Within PBE0-D3(BJ)//ωB97X-D3(BJ), the gas-phase dissociation IrCp2 → IrCp + Cp (remark: not checked against measurements) is found to have a bond strength (BDE, 0 K) of 4.56 eV.
Within PBE0-D3(BJ)//ωB97X-D3(BJ), the gas-phase dissociation iPrNH2 → iPr + NH2 (parent molecule: isopropylamine) (remark: not checked against measurements) is found to have a bond strength (BDE, 0 K) of 3.45 eV.
the gas-phase dissociation PhCHO → Ph + HCO (parent molecule: benzaldehyde) was studied in B2GP-PLYP-D3(BJ)//ωB97X-D3(BJ) (remark: not checked against measurements), where its bond strength (BDE, 0 K) equals 4.20 eV.
the splitting of a free NbFCl molecule into neutral NbCl and F fragments was studied in B2GP-PLYP-D3(BJ)//ωB97X-D3(BJ) (remark: not checked against measurements), where its bond strength (BDE, 0 K) equals 6.52 eV.
Within B2GP-PLYP-D3(BJ)//ωB97X-D3(BJ), the splitting of a free Ta(O)H2 molecule into neutral Ta(O)H and H fragments (remark: not checked against measurements; a ground state's spin is unsure) is found to have a bond strength (BDE, 0 K) of 3.24 eV.
Within CCSD(T)//ωB97X-D3(BJ), the gas-phase dissociation HfF(NH3) → HfF + NH3 (remark: not checked against measurements) is found to have a bond strength (BDE, 0 K) of 0.86 eV.
Within r2SCAN-D4//ωB97X-D3(BJ), the gas-phase dissociation SnMe → Sn + CH3 (remark: not checked against measurements; an atom's spin-orbit lowering may be too small) is found to have a bond strength (BDE, 0 K) of 2.11 eV.
the gas-phase dissociation WOCl4(OMe2) → WCl4(OMe2) + O was studied in PBE0-D3(BJ)//ωB97X-D3(BJ) (remark: not checked against measurements), where its bond strength (BDE, 0 K) equals 5.81 eV.